Computed values

crystal	symmetry	system	theory	remark	result
trigonal NaCuBrI	P3m1	-	PBEsol	-	volume 30 Å³/atom
monoclinic Co₃Ni	C2/m	-	LAK	-	DOS within ~0.4 eV of E_F 0.873 states/eV per atom; spin polarization ratio near the Fermi energy -72.54 %; maximum atom-resolved spin moment 1.937 μ_B
Te₂As₂S	-	two-dimensional crystal, two layers, parallel, Te over As	LDA	-	VBM depth below vacuum 5.0 eV
CaSn2Se3	P-3m1	-	PET-MAD-S 1.6 (machine-learned potential)	-	isotropic shear modulus μ (Hill approximation) 28.47 GPa; Hill Young's modulus E_H 72.12 GPa; elastic stiffness constant C11 85.32 GPa; elastic stiffness constant C12 27.94 GPa; elastic stiffness constant C13 39.71 GPa; elastic stiffness constant C33 78.64 GPa
orthorhombic Ce₂NiZn₃	Pmm2	-	PBEsol	-	density ρ 8.016 g/cm³; mean nearest-neighbor separation 2.679 angstrom; lattice parameter a 3.238 angstrom; lattice constant b 4.448 angstrom; c-axis length 7.696 angstrom; avg. distance from Ce to its 14 NNs 3.066 angstrom
Ga2S2Te	I41md	-	PBEsol	-	strong-absorption onset (α = 10 μm⁻¹) 2.452 eV; reflectance R at λ = 589 nm 29.02 %; index of refraction at 589 nm 3.335; k at 589 nm 0.040; index of refraction at 193 nm 1.955; k at 193 nm 1.999
trigonal Li₂Lu₂Pd₂SiGe	P3m1	3 + 3 superlattice	PBEsol	-	E_f -0.7 eV/atom
tetragonal PdRhAl₄	P4/mmm	1 + 1 superlattice	TASK	-	DOS within ~0.4 eV of E_F 0.400 states/eV per atom
HfInN2	P4/mmm	3 + 3 superlattice	r²SCAN	-	density ρ 10.94 g/cm³; mean nearest-neighbor separation 2.263 angstrom; lattice parameter a 3.227 angstrom; c-axis length 14.05 angstrom; avg. distance from Hf to its 6 NNs 2.288 angstrom; avg. distance from In to its 6 NNs 2.317 angstrom
tetragonal Y₆HfTiO₂	P4/mmm	1 + 1 superlattice	LDA	-	DOS within ~0.4 eV of E_F 1.160 states/eV per atom
tetragonal La₂Ni₂SnSiN₂	P4mm	1 + 1 superlattice	PBEsol+DMFT	-	largest long-lived d-shell local moment in the paramagnetic state 0.071 μ_B; maximum short-time (τ = 0) d-shell moment 0.969 μ_B; mass enhancement m*/m 1.184
orthorhombic GeScBiS₂Te₂	Imm2	1 + 1 superlattice	r²SCAN	-	volume 28 Å³/atom
hexagonal SrCuP	P6̄m2	-	PET-OMat-S (machine-learned potential)	-	elastic stiffness constant C44 34.96 GPa; Voigt-Reuss-Hill Poisson ratio ν_VRH 0.194; longitudinal sound speed in the polycrystalline material 5.143 km s⁻¹; v_t (polycrystal) 3.168 km s⁻¹; Debye temperature derived from elastic moduli 377.1 K
rhombohedral Cd₂ScN	R3̄m	-	PET-MAD-S 1.6 (machine-learned potential)	-	isotropic shear modulus μ (Hill approximation) 33.42 GPa; Hill Young's modulus E_H 88.35 GPa; elastic stiffness constant C11 130.8 GPa; elastic stiffness constant C12 46.38 GPa; elastic stiffness constant C13 63.08 GPa; elastic stiffness constant C33 140.6 GPa
tetragonal CdHgSe₂	P4/mmm	3 + 3 superlattice	LDA	-	DOS within ~0.4 eV of E_F 0.420 states/eV per atom
Fe2CoGa	F-43m	-	RPA@PBEsol	doubtful: it includes the strain energy of another functional's geometry	E_f -0.2 eV/atom